m-hafnium dioxide, selenium-on-oxygen substitution, at the O site with 3 Hf neighbors (average distance 2.08 Å), spin moment 0 μB in the +4 charge state and 1 μB in the +3 charge state, with the +4 charge state in a metastable structure by HISS (remark: it has rearranged away from the named sites; one charge is never the lowest (negative U); such values missed their lab check) → relaxation energy (charge +4, from the geometry of charge +3) 2.16 eV, Huang Rhys factor (charge +4, from the geometry of charge +3) 42, effective phonon energy (charge +4, along the +4/+3 configuration coordinate) 49 meV, relaxation energy (charge +3, from the geometry of charge +4) 2.02 eV, Huang Rhys factor (charge +3, from the geometry of charge +4) 77, effective phonon energy (charge +3, along the +4/+3 configuration coordinate) 24 meV